Calculated properties

Compound  Space group  Method  Result
Ga1 Ge1 Sn1 Y2  #59  DFT-r2SCAN  electrons per atom (filled shells, Sn 5s) 1.3; band centre from the Fermi level (filled shells, Sn 5s) -7.40 eV; electrons per atom (filled shells, Sn 5p) 2.6; band centre from the Fermi level (filled shells, Sn 5p) -2.98 eV; electrons per atom (filled shells, Ge 4s) 1.4; band centre from the Fermi level (filled shells, Ge 4s) -8.47 eV
Mg1 O3 Zn2  #164  DFT-r2SCAN  electrons per atom (filled shells, Zn 3d) 9.9; band centre from the valence band top (filled shells, Zn 3d) -4.59 eV; electrons per atom (filled shells, O 2p) 5.4; band centre from the valence band top (filled shells, O 2p) -2.74 eV